Computed values

compound & system & method & remark & work function Φ [eV] \\
\hline
InSb$_{3}$Te$_{6}$ & P on the Te site (P$_{\mathrm{Te}}$) (site 5 of 6) in a sheet, dopant: P, 8.33% & PBEsol & doubtful & 5.01 \\